formula; symmetry; theory; result
TiVMo₂O₆; R3; r2SCAN+U+rVV10; energy above the lowest-energy combination of other phases 25 meV per atom
NaBeN; P63/mmc; r²SCAN; V/N 9.9 Å^3/atom
CaYAu2Si2; P-6m2; r²SCAN; "modulus of rigidity (G) 30 GPa; Young's modulus of elasticity 78 GPa"
ScWO₄; C2/m; r²SCAN; theoretical electronic band gap 1.03 eV
Li₃B; Fm-3m; PBE; V/N 11.3 Å^3/atom
Li₂Fe₅S₈; P1; r²SCAN; "theoretical density 2.98 g/cm³; energy above the lowest-energy combination of other phases 15 meV per atom"
ZrIrBi; F-43m; r2SCAN+D4; theoretical electronic band gap 0.61 eV
K₃La₃Te₂S₄; R-3m; r²SCAN; theoretical electronic band gap 1.57 eV
half-Heusler ZrRuTe; -; PBE; "theoretical density 8.43 g/cm³; energy above the lowest-energy combination of other phases -32 meV per atom; cohesive energy E_c 5.82 eV/atom"
LiNi₄O₅; C2/m; r2SCAN+U; formation energy per atom -1.32 eV/atom
LiBO2; I-42d; derived from r2SCAN and from AFQMC on cohesion (with the RPA's size correction); AFQMC cohesive energy density 0.831 eV/Å³
BAsO4; C2221; HSE06; formation energy per atom -1.74 eV/atom